Computed values

Calculations on Mn4(C2O4)(PO4)2·2H2O (P21/c) with r2SCAN+U+rVV10 yield a shear modulus of 23.2 GPa, a Young's modulus of 62.4 GPa, a Poisson ratio of 0.35, a density of 2.98 g/cm³, a hydrostatic bulk modulus of 67.2 GPa and a universal anisotropy index of 2.1. Calculations on Sc8SiAs3Te4 (R-3m) with r²SCAN yield a plasma frequency of 3.48 eV, a rms Fermi velocity of 5.14 ×10⁵ m/s, a resistivity times mean free path of 21.5 ×10⁻¹⁶ Ω m², a lowest plasma frequency of 2.56 eV, a highest plasma frequency of 3.86 eV and a resistivity times mean free path along best axis of 17.6 ×10⁻¹⁶ Ω m². With r²SCAN, we obtain for ScIrZn (Cmcm) an absorption of a small sphere in water (400 to 700 nm) of 17 μm²/μm³ and an absorption of a small sphere in water (700 to 1350 nm) of 5.1 μm²/μm³. Calculations on SmAuGe (P63mc) with r²SCAN yield a mean Bader charge (Sm) of 1.66 e, a mean Bader charge (Au) of -1.14 e and a mean Bader charge (Ge) of -0.52 e. With r2SCAN+rVV10, we obtain for C8H20Cu3N2O14P4 (P-1) an electrons per atom (filled shells, C 2p) of 3.0, a band centre from the valence band top (filled shells, C 2p) of -5.38 eV, an electrons per atom (filled shells, P 3p) of 1.3, a band centre from the valence band top (filled shells, P 3p) of -5.71 eV, an electrons per atom (filled shells, O 2p) of 5.0 and a band centre from the valence band top (filled shells, O 2p) of -3.54 eV. Calculations on BaPd3Te2 (C2/m) with HSE06 yield a computed band gap with spin-orbit coupling of 0.00 eV. With r²SCAN, we obtain for Gd3IrGa2AlGe2 (Amm2) a mean Bader charge (Gd) of 1.46 e, a mean Bader charge (Ir) of -2.46 e, a mean Bader charge (Ga) of -0.04 e, a mean Bader charge (Al) of 1.47 e and a mean Bader charge (Ge) of -1.65 e. Calculations on Ti3Te4 (C2/m) with r2SCAN+rVV10 yield a mean Bader basin volume (Ti) of 11.9 Å³ and a mean Bader basin volume (Te) of 34.2 Å³.